Calculated properties

formula, method, remark, reaction energy (electronic) [eV], "ΔG_rxn (200 °C, each gas at 1 bar) [eV]", "ΔG_rxn (300 °C, each gas at 1 bar) [eV]", "ΔG_rxn (400 °C, each gas at 1 bar) [eV]"
the reaction Ni(CH2CHCH2)2(g) + 2 SiH2I2(g) → NiSi2(s) + 3 C2H2(g) + 4 H2(g) + 2 I2(g), optB88-vdW//rev-vdW-DF2, "this method missed its lab check, putting depositions too far uphill", 7.55, 3.22, 2.46, 1.69